CH₂CH adspecies on the Si termination of Mo₃Si(110) by RPBE//rev-vdW-DF2 (remark: the same calculation in rev-vdW-DF2 missed its lab check) -> formation energy relative to CH₄(g) and H₂(g) 2.50 eV